DFT results

The reaction MoO2Cl2 → MoO2Cl* + Cl* at a full inhibitor layer of butanethiol (bound by BuSH + F* → C4H9S* + HF; 4.2 per nm²), less one molecule per cell, on F-terminated amorphous HfO₂ (6.7 F nm⁻²) (supercell area of 1.19 nm²) was studied in ωB97M-V//r2SCAN+rVV10 (remark: not checked against measurements; an unconfirmed saddle; one patch of a glass that a learned potential made; the slab has a lower form), where its shift of the transition-state energy by the inhibitor (inhibited less uninhibited surface, each at its best site) equals 0.89 eV.
Within rev-vdW-DF2//r2SCAN+rVV10, the reaction Ru(tmm)(CO)3 → Ru(tmm)(CO)2* + CO* (Ru(tmm)(CO)3 = tricarbonyl(trimethylenemethane)ruthenium) at a full inhibitor layer of iodoethane (bound by EtI → C2H5* + I*; 2.7 per nm²), less one molecule per cell, on bare (111) face of copper (supercell area of 1.48 nm²) (remark: not checked against measurements; the inhibitors move aside, over an unknown barrier) is found to have a shift of the transition-state energy by the inhibitor (inhibited less uninhibited surface, each at its best site) of -0.02 eV.
Within HSE06-D3(BJ)//r2SCAN+rVV10, the reaction O-H* + MoF6 → O-MoF5* + HF at a full inhibitor layer of acetic acid (bound by AcOH + OH* → C2H3O2* + H2O; 5.4 per nm²) on a-Al₂O₃ with a surface OH coverage of 7.2 per nm² (supercell area of 1.11 nm²) (remark: not checked against measurements; from a constrained structure, not a true saddle; one patch of a glass that a learned potential made; the constraint may raise the top; the inhibitors move aside, over an unknown barrier; the reference layer relaxed to a lower form; the slab has a lower form; the true top may be higher) is found to have a shift of the transition-state energy by the inhibitor (inhibited less uninhibited surface, each at its best site) of 3.36 eV.